DFT results

Q: What does r2SCAN+rVV10 give for a loss peak (mostly the antisymmetric C-H stretch of CH3 bonded to Si) in the infrared difference spectrum (after less before, reacting groups only, field normal to the surface, 20 cm-1 line width) of the step O-SiMe3* + TiCl4 → O-TiCl3* + SiMe3Cl (earlier: SiMe3(NMe2) binds at O-H and loses NMe2 as HNMe2) on hydroxylated α-Al2O3(0001), with 15.3 bridging OH per nm² (1.4 nm² cell) (remark: not checked against measurements; the product may have lower forms)?
A: The IR band strength lost per cell, taken as that of one line with the same peak amplitude is 30 km/mol.

Task: estimate the r2SCAN+rVV10 result for a loss peak (mostly the Si-H stretch of SiH bonded to three Si) in the infrared difference spectrum (after less before, reacting groups only, field normal to the surface, 20 cm-1 line width) of the step SiHCl3(g) → SiHCl2* + Cl* (at two bonded surface atoms (bare Ge and bare Ge)) on (110)-oriented silicon with hydrogen surface termination outside the reaction site (1.3 nm² supercell) (remark: not checked against measurements; the product may have lower forms).
Answer: IR band strength lost per cell, taken as that of one line with the same peak amplitude 15 km/mol

Q: What does r2SCAN+rVV10 give for a loss peak (mostly the O-H stretch of hydrogen-bonded OH bonded to Si; the lower in wavenumber of 2 such) in the infrared difference spectrum (after less before, reacting groups only, field normal to the surface, 20 cm-1 line width) of the step O-Mo(NMe2)3* → O-MoH(NMe2)2* + MeN=CH2 (earlier: Mo(NMe2)4 binds at O-H and loses NMe2 as HNMe2) on (101) surface of α-cristobalite SiO₂ with 4.9 Q³ silanols/nm² (1.6 nm² supercell) (remark: not checked against measurements; the product may have lower forms)?
A: The IR band strength lost per cell, taken as that of one line with the same peak amplitude is 440 km/mol.